Computed values

With PBEsol, we obtain for Ga<sub>2</sub>PSb (Pmc2<sub>1</sub>) a volume of 24 Å³ per atom. With r2SCAN, we obtain for CdZnSnO<sub>4</sub> (Pmma) (uniaxially strained by -3% along [001], zero transverse strain) a mean distance to the nearest neighbour of 2.015 Å, a shortest distance from Sn to its first shell of neighbours of 1.961 Å and a longest distance from Sn to its first shell of neighbours of 2.133 Å. With r2SCAN, we obtain for Ta<sub>2</sub>TiSi<sub>2</sub>C<sub>5</sub> (P3m1) (P3m1 configuration, 30% heteroatomic pairs) a formation energy of -0.1 eV per atom. Calculations on InGeTe<sub>2</sub> (Fd-3m) with PET-MAD-S 1.6 (machine-learned potential) yield a transverse speed of sound in a polycrystal of 1.927 km/s and an elastic Debye temperature of 209.1 K. With SevenNet-0 (machine-learned potential), we obtain for fergusonite lutetium orthoniobate (C2/c) a volume of 12 Å³ per atom. With r2SCAN, we obtain for Ta<sub>5</sub>Nb<sub>3</sub> (Im-3m) (remark: doubtful) a density of states within about 0.2 eV of the Fermi level of 1.403 states/eV per atom. With PBEsol, we obtain for MnAu2In (Pmmm) a density of states within about 0.4 eV of the Fermi level of 0.520 states/eV per atom, a largest spin moment on one atom of 3.761 μB, a magnetocrystalline anisotropy per volume (positive for an easy axis) of -0.595 MJ/m³ and an orbital moment of the most magnetic element of -0.011 μB. With r2SCAN, we obtain for Li<sub>2</sub>PbGeS<sub>3</sub>Se (Cm) (Cm configuration, 50% heteroatomic pairs) a calculated band gap of 2.3 eV. Calculations on Sr2Pd4ZnGe3 (P-4m2) with HSE06 yield a bulk modulus of 88 GPa. Calculations on ZnGaF5 (Immm) with PBEsol+U yield a calculated band gap of 4.2 eV. Calculations on Mg<sub>2</sub>Ru<sub>2</sub>O<sub>7</sub> (Fd-3m) with r2SCAN-L yield a density of states within about 0.4 eV of the Fermi level of 0.678 states/eV per atom. Calculations on zinc(II) sulfide (P6<sub>3</sub>mc) with HSE06@PBE yield a calculated smallest direct gap of 3.321 eV. Measurements on ZnS (zincblende, F-43m) find a band gap of 3.8 eV (direct).